Simulation summary

V₃FeRu₂ [Cmmm] by DFT (r2SCAN) => volume 13 Å³ per atom
GeTaTe6 [C2/m] by r2SCAN+rVV10 => product of resistivity and electron mean free path along the least favourable axis 120 ×10⁻¹⁶ Ω m²
Th4CmO10 [I4/mmm] by hybrid DFT (HSE06) => calculated minimum direct band gap 1.23 eV, calculated energy gap including spin-orbit interaction 1.26 eV
TaNi₂Cu [Pmmn] by DFT (r2SCAN) => density of states at the Fermi level with spin-orbit coupling 0.51 per eV per atom, SOC-corrected cohesive energy 5.35 eV/atom
VMn₂Rh₃ [Pmmm] by DFT (r2SCAN) => DOS at the Fermi level 0.56 per eV per atom
Sr2CeCu2S5 [C2/m] by DFT (r2SCAN) => E above hull 0.0 meV atom⁻¹, E_coh 4.74 eV/atom, theoretical density 4.57 g cm⁻³
Sc₃Ni₇Ga₂ [R3̄m] by DFT (r2SCAN) => enthalpy of formation -0.5 eV/atom
ordered K₀.₅Na₀.₅AlBr₄ [R3̄] by r2SCAN+rVV10 => E above hull 8 meV atom⁻¹, E_coh 3.29 eV/atom, theoretical density 3.36 g cm⁻³
Y₃Pd₂ [R3̄] by DFT (r2SCAN) => mean Y Bader volume 19.3 Å3, mean Pd Bader volume 32.2 Å3
WCr₂Pt₈ [Immm] by DFT (r2SCAN) => calculated energy gap including spin-orbit interaction 0.00 eV
Ba₆Sr₂Mg [C2/m] by DFT (r2SCAN) => Ba 5d partial density of states at the Fermi level per eV per Ba atom 0.65, Sr 4d partial density of states at the Fermi level per eV per Sr atom 0.53
LaNi₃Al₂ [P6/mmm] by DFT (r2SCAN) => stiffness matrix element C11 186 GPa, stiffness matrix element C12 73.5 GPa, stiffness matrix element C13 88.3 GPa, stiffness matrix element C33 223 GPa, stiffness matrix element C44 68.4 GPa
HfTi2Nb3 [P-1] by DFT (r2SCAN) => mean Hf Bader volume 18.9 Å3, mean Ti Bader volume 13.6 Å3, mean Nb Bader volume 21.4 Å3
ZnAl5 [Amm2] by DFT (r2SCAN) => 3d orbital population per Zn atom (occupied states) 9.9, centroid of the occupied Zn 3d PDOS (EF = 0) -7.95 eV, 3p orbital population per Al atom (occupied states) 2.2, centroid of the occupied Al 3p PDOS (EF = 0) -4.57 eV
MnTiTe₃ [R3̄] by hybrid DFT (HSE06) => calculated minimum direct band gap 0.37 eV
calcium carbonate [P2₁] by DFT (r2SCAN) => electron m* at 2° relative to the a–b plane normal 1.4 mₑ, electron m* (∥ b) 2.0 mₑ, electron mass 2° off the a-axis 2.1 mₑ
Na₃Np₂VN₆ [C2/m] by hybrid DFT (HSE06) => calculated bandgap energy 1.4 eV
Sr2Pd2Cu [C2/c] by DFT (r2SCAN) => enthalpy of formation -0.5 eV/atom
Zr₂CuAg [Pmma] by DFT (r2SCAN) => product of resistivity and electron mean free path along the least favourable axis 14.9 ×10⁻¹⁶ Ω m²
cubic SrRuO3 [Pm-3m] by DFT (r2SCAN) => net magnetization 0.4 Bohr magnetons per atom [observed: SrRuO3 (orthorhombic): saturation moment per atom = 0.28 μB (low temperature)]
Ac2GaSi [P21/m] by DFT (r2SCAN) => density of states at the Fermi level with spin-orbit coupling 0.45 per eV per atom
Mg₅NiAg₄ [P4/mmm] by DFT (r2SCAN) (remark: metallic, and in good metals electrons carry most of the heat) => Pugh's ductility index (B/G) 2.44, longitudinal elastic wave velocity (vl) 4.42 km/s, sound velocity vT (shear mode) 2.28 km/s, average sound speed v_avg 2.55 km/s, Debye temperature TD 294 K, minimum phonon thermal conductivity 0.75 W m⁻¹ K⁻¹
LaRhSn [Pnma], 119Sn Mössbauer spectrum by DFT (r2SCAN) => chemical isomer shift of tin relative to SnO₂ or CaSnO₃ 1.80 mm/s, Sn quadrupole splitting 0.85 mm/s, electric field gradient Vzz at Sn -10.1 ×10²¹ V/m², asymmetry parameter of the electric field gradient at Sn 0.33
La₂PdPt [Amm2] by DFT (r2SCAN) => bare conduction-electron plasma energy Ep 4.96 eV, minimum unscreened plasma energy over polarizations 4.29 eV, lowest plasmon energy 11.10 eV, opaque-surface solar absorptance α_sol 46 %, luminous transmittance T_lum for a 10 nm thin film 34 %, width of the hyperbolic frequency range 0.00 eV